At the SevenNet-0 (machine-learned potential) level, Cs2SrSn2Se4 (space group C2/m) shows a formation energy of -1.11 eV/atom.